Simulation summary

Sc5Si2Bi2 in Cmce by r2SCAN+rVV10 => B0 76 GPa
MgMo₃Co₄Ge₄ in P4̄3m, no. 215 by r2SCAN+rVV10 => mean atomic volume 14.6 Å³ per atom